Computed values

* NiV2O6 (nickel metavanadate) (C2/c, No. 15): r2SCAN+U formation energy per atom -2.1 eV atom⁻¹
* SnHf2O5 (P21/c, No. 14): DFT-r2SCAN formation energy per atom -3.2 eV atom⁻¹
* TbMgAlTe4 (Pnma): r2SCAN+rVV10 formation energy per atom -1.1 eV atom⁻¹
* ZrMgY2O6 (P21/c, No. 14): DFT-HSE06 formation energy per atom -3.5 eV atom⁻¹
* K2Si2H7 (R3, No. 146): DFT-r2SCAN formation energy per atom -0.1 eV atom⁻¹
* Ti12Zn8N9 (P-3, No. 147): DFT-r2SCAN formation energy per atom -1.3 eV atom⁻¹
* Mg4CsB3N6 (P-1, No. 2): DFT-r2SCAN formation energy per atom -1.0 eV atom⁻¹
* BeMg16Ca7F48 (Cm, No. 8): r2SCAN0 formation energy per atom -4.0 eV atom⁻¹
* Al2Cd4Nb4Ti2C3 (R-3m, No. 166): r2SCAN+rVV10 formation energy per atom -0.5 eV atom⁻¹
* In4LaBa4KO12 (Cmmm, No. 65): DFT-HSE06 formation energy per atom -2.2 eV atom⁻¹
* AsSe2 (C2, No. 5): optB86b-vdW formation energy per atom -0.1 eV atom⁻¹
* ZnInAlO4 (Cmcm): DFT-HSE06 formation energy per atom -2.1 eV atom⁻¹